Calculated properties

[HSE06] RuPb₂ (I4/mcm, tetragonal): D(E) averaged from about 0.2 eV below to about 0.2 eV above EF = 0.509 states/eV per atom
[PBEsol] ZrSe₂ (Pnma, orthorhombic): cell volume per atom = 20 A^3/atom
[HSE06] K₄CuP₂S₈ (P1̄, triclinic): largest atomic spin magnetic moment = 0.447 μB
[LDA] ordered Sc₀.₅In₀.₅N (P3m1, trigonal) (remark: doubtful): reciprocal of the direction-averaged inverse hole effective mass = 0.633 m_0